Calculated properties

formula; system; method; remark; vertical 0 → -1 trap level referenced to the VBM of 4H-SiC [eV]; reorganisation energy released in charge state -1 after vertical charge transition from 0 [eV]; mass-weighted structural difference between the equilibrium geometries in charge states 0 and -1 [amu^½ Å]
H interstitial near the interface of SiO2 on the (0001) and (000-1) faces of 4H-SiC, model 3; 2.4 Å into the amorphous SiO2 from interface 2, the C face, (000-1), of 4H-SiC against SiO2, bonded to 1 O at charge +1, bonded to 1 O at charge -1; DFT-HSE06; "one site in one model; includes a wider rearrangement of the stack; its rebonding leaves an atom further out short of a bond; involves a charge that breaks a bond of the interface's own; the H stays a proton, with its electrons on the stack's own atoms; this method missed its lab check"; 2.53; 0.59; 1.5